Ge3O4 [P4_2/mbc, no. 135], oxygen vacancy defect, 8g (0.33, 0.83, 0.25) | hybrid DFT (HSE06) (remark: further charges may be stable) | transition level ε(-/2-) measured from the VBM 2.31 eV | transition level ε(-/2-) measured down from the CBM 0.87 eV
SrZnPF [P4/nmm, no. 129], strontium-on-zinc antisite, Δμ at the growth limit of lowest defect ΔHf | r2SCAN with HSE06 band edges | formation energy (EF = Eg/2) 2.46 eV
MoO3 (molybdenum trioxide) [Pc, no. 7], (10-1) surface plane, outermost layer half a plane of O, subsurface 2 O and Mo2O, from the bulk band edges | DFT (r2SCAN) | CBM depth below vacuum 6.51 eV [experimental value: MoO3 (Pnma): electron affinity = 6.4 eV]
Sr(H2PO2)2 (strontium hypophosphite) [C2/c, no. 15], (001) surface plane, outermost layer HO, subsurface O | r2SCAN+rVV10 | outward shift δz of outer O atoms with respect to mid-slab -0.13 Å | outward shift δz of outer H atoms with respect to mid-slab 0.39 Å